First-principles data

Within r2SCAN meta-GGA, the (110) surface of Ba21Bi8Br18 (Fm-3m) (remark: may be polar) is found to have a surface energy of 0.36 J/m².
Within r2SCAN meta-GGA, CaGeP (P2₁/m) is found to have an energy of formation of -0.77 eV per atom.
Within r2SCAN meta-GGA, Hf₂TiN₄ (R3̄m) is found to have a density of 9.59 g/cm³, an energy above competing phases of 233 meV/atom and a cohesive energy of 6.81 eV/atom.
Sr₂Au₂BiAs (Pmma) was studied in r²SCAN+rVV10, where its net moment equals 0.00 μB per atom.
Within r2SCAN meta-GGA, Mn₅Fe₃C₄ (Amm2) is found to have a bulk modulus of 107 GPa.
Within r2SCAN meta-GGA, NiO₂(210) (P4₂/mnm) is found to have a work function of 6.84 eV.
CrFe3Al8 (P42/mnm) was studied in r2SCAN meta-GGA, where its energy of formation equals -0.20 eV per atom.
YTa3N6 (P63/m) was studied in r2SCAN meta-GGA, where its volume equals 12.8 Å³ per atom.
Within r2SCAN meta-GGA, Ti4B2N (P21) is found to have a density of 4.76 g/cm³, an energy above competing phases of 29 meV/atom, a cohesive energy of 6.24 eV/atom and a states at Fermi level of 0.52 per eV per atom.
Within r2SCAN meta-GGA, Fe3NS2 (Imm2) is found to have a volume of 15.6 Å³ per atom.
Within r2SCAN meta-GGA, ScAlSiO₅ (Pnnm) is found to have a density of 3.12 g/cm³, an energy above competing phases of 74 meV/atom and a cohesive energy of 6.64 eV/atom.
Within r²SCAN+rVV10, the (031) surface of ScMo2Co3Ge3 (Imm2) (no spin) (remark: may be polar) is found to have a surface energy of 2.50 J/m².